First-principles data

C2N3Zr5 (space group C2/m), (100) facet, d_slab = 14.6 Å; DFT-PBEsol; work function 2.66 eV
Ge3Si2Sn (space group P3m1), antimony atom occupying a tin lattice site, 1 of 4 replaced; DFT-PBE (remark: doubtful: it includes the strain energy of another functional's geometry); substitutional energy 0.45 eV
F2N2SiZr, (010)-cut slab, slab thickness of about 7 Å, indexed in the ordered cell, F atoms nearest the surface replaced with Br; DFT-PBEsol; valence band maximum below the vacuum level 5.80 eV
GeSc2SeTe3 (space group Imm2), (010) facet, d_slab = 8.8 Å; DFT-PBE; valence band maximum below the vacuum level 4.63 eV
InN3Y2 (space group I4/mmm), neutral indium self-interstitial, pure-element reservoirs, 30-atom supercell; DFT (LDA) (remark: doubtful: it includes the strain energy of another functional's geometry); E_f 6.45 eV
CuPt-ordered In0.5Ga0.5Sb (space group R3m), (11-20) facet, d_slab = 11.4 Å; MACE-MPA-0 (machine-learned potential); surface energy 0.41 J/m²
Ge2SiCN4O2 (space group P1); DFT-HSE06; calculated VBM–CBM gap 5.16 eV
O4SiTi (space group F-43m); PW91; atomic volume 21.0 Å^3/atom